Calculated properties

At the HSE06 level, the oxygen–germanium complex (O$_\text{i}$–Ge$_\text{Si}$) in alpha-quartz silica (space group P3$_2$21) (charge +2, spin 1, about C1 symmetry, nucleus: O with 2 Si at 1.61 to 1.62 Å, 2.81 Å from the atom with the most spin) shows an isotropic ¹⁷O hyperfine coupling a of -1.06 MHz, an axial ¹⁷O hyperfine coupling b (A∥ = a + 2b) of -1.25 MHz, a quadrupole coupling eQVzz/h of ¹⁷O of -5.38 MHz, a field-gradient asymmetry η of 0.16, a net spin on the atom (in its Voronoi cell) of 0.011 electrons and a net p spin on the atom (in its PAW sphere) of 0.009 electrons.